Computed values

Calculations on a Zn-for-Sn substitution (ZnSn) in cassiterite (tin(IV) oxide) (charge +1, spin 3/2, about Cs symmetry, nucleus: Sn with 6 O at 2.00 to 2.16 Å, 2.16 Å from the atom with the most spin, mean of 2 alike) with HSE06 hybrid DFT (remark: a lower, rearranged state exists; the isotropic part lacks core polarization) yield a principal ¹¹⁹Sn hyperfine value (smallest in size) of 44.6 MHz, a principal ¹¹⁹Sn hyperfine value (middle in size) of 46.6 MHz and a principal ¹¹⁹Sn hyperfine value (largest in size) of 52.0 MHz.
Calculations on Nb on Hf's site next to Sn on Hf's site in monoclinic HfO2 (P21/c) (charge 0, spin 1/2, about C1 symmetry, nucleus: Sn with 7 O at 2.03 to 2.36 Å, part of the defect, 3.4 Å from the atom with the most spin) with HSE06 hybrid DFT (remark: the isotropic part lacks core polarization) yield a principal ¹¹⁹Sn hyperfine value (smallest in size) of -1188 MHz, a principal ¹¹⁹Sn hyperfine value (middle in size) of -1190 MHz and a principal ¹¹⁹Sn hyperfine value (largest in size) of -1220 MHz.